compound, symmetry, case, functional, formation energy [eV per atom]
BaGeN2, Cmce, -, r2SCAN, -0.69
Pr6K8Se3S12, "P2, monoclinic", -, r²SCAN+rVV10, -1.92
rubidium beryllium phosphate, "Pna21, orthorhombic", -, r2SCAN, -2.70
Bi2CaO6, "P42/mnm, tetragonal", -, r2SCAN, -1.45
SrIF5, "Cm, monoclinic", -, PBE0, -2.52
Se8S, "P2/c, monoclinic", -, r²SCAN+rVV10, 0.03
ilmenite-type VCuO3, "R-3, rhombohedral", -, r²SCAN+U, -1.80
NbTlO2F2, "Pc, monoclinic", -, r2SCAN, -2.72
TiNb2, P-3m1, no spin, r²SCAN+rVV10, 0.04
Mg3CaO4, "Pm-3m, cubic", -, r2SCAN, -2.88
Ga3Pt3Si4, "Im-3m, cubic", -, r2SCAN, -0.47
Sc4PdCaNa8O12, "P-1, triclinic", -, r²SCAN+rVV10, -2.60